Simulation summary

According to r2SCAN+D3(BJ), C₁₀H₆Se₂ (P-1, triclinic) has a formation energy of 0.07 eV per atom.
According to PBEsol+D3, C₂₅H₂₃NSe (C2, monoclinic) (remark: doubtful: it includes the strain energy of another functional's geometry) has a formation energy of 0.03 eV per atom.